Simulation summary

Q: What does r2SCAN+rVV10 on rescaled PBEsol geometries give for adsorbed atomic Se on the (111) surface of Cu (Fm-3m) (unreconstructed, with the B step (close-packed, with a triangular microfacet), on the vicinal (332) surface with terraces 11.7 Å wide, one Se per 7.6 Å of step, with Se in the terrace's middle, in an hcp hollow, bonded to 3 Cu of the terrace) (remark: not checked against measurements)?
A: The E − E(most stable terrace site) is 0.01 eV.

Q: What does DFT (PBEsol) give for atomic carbon adsorbed on the (0001) surface of Ru (P6₃/mmc) (unreconstructed vicinal (011̄9) surface, close-packed A-type step (square microfacet), alternating A and B steps, average terrace width 10.5 Å, one C per 8.1 Å of step length, C at a step site bound to 2 step-edge and 2 step-foot Ru atoms) (remark: not checked against measurements)?
A: The E − E(most stable terrace site) is -0.17 eV.